Computed values

Formula	Method	Work of separation [J/m^2]	Minimum interfacial distance [angstrom]	Contact potential difference Φ(RuB₂) − Φ(PdHg) [eV]
film of Pmmn RuB₂(100) on P4/mmm PdHg(101)	r2SCAN+rVV10	2.49	2.16	0.416